{"compound": "orthorhombic TiZrSi", "space_group": "#62", "method": "MACE-MPA-0 (machine-learned potential)", "compression modulus [GPa]": 134}
{"compound": "monoclinic Cu4Ba3Sb4", "space_group": "#12", "method": "MACE-MPA-0 (machine-learned potential)", "compression modulus [GPa]": 43}